aminated monoclinic HfO2(001), with 3.8 bridging NH2 and 3.8 bridging OH per nm², reaction N-H* + HfCl4 → N-HfCl3* + HCl (first ligand exchange), 1.06 nm² surface cell | rev-vdW-DF2//r²SCAN+rVV10 (remark: not checked against measurements; other bonds change too) | energy of the separated products relative to the separated reactants: 0.04 eV | reaction energy ΔE, separated reactants → adsorbed products (before desorption): -0.22 eV | desorption energy of the gaseous product: 0.26 eV
BCl3 adsorbed on a free monolayer of h-BN, coverage 0.74 per nm², intact | r²SCAN+rVV10 | Bader net charge on the adsorbed molecule or its fragments: -0.01 e | ΔE_vac on adsorption: 0.03 eV